Calculated properties

| Compound | System | Method | Remark | Quadrupole interaction constant C_Q of the ⁷¹Ga nucleus [MHz] |
|---|---|---|---|---|
| amorphous InGaZnO4 | Ga atom (bonded to 5 O; 2.36 Å from the defect) at interstitial H (charge +1; as a hydroxyl; nearest metals Ga at 2.4 Å, Zn at 2.4 Å, Zn at 2.5 Å, Zn at 2.8 Å and Ga at 2.9 Å) | LAK on r2SCAN geometries | such values missed their lab check; a learned potential made the glass | 10.3 |